* HfMn2 in P63/mmc, (10-10) surface, ending in Mn over 2 Hf: DFT (r2SCAN) surface energy 2.04 J/m2